| compound | case | method | remark | binding energy (positive if bound) relative to 2 separate atoms of interstitial H 0.4 Å into the monolayer WS2 (Fermi level at the VBM of monolayer WS2) [eV] | binding energy (positive if bound) relative to 2 separate atoms of interstitial H 0.4 Å into the monolayer WS2 (Fermi level at mid-gap of monolayer WS2) [eV] |
|---|---|---|---|---|---|
| an S vacancy with added 2 H near the interface of amorphous HfO2 on monolayer WS2 | 1.5 Å into the monolayer WS2 from interface 1 | r2SCAN+rVV10 | one site in one model; the passivant doesn't stay bonded at the defect; its depth differs with its charge; not checked against measurements | -0.22 | -0.22 |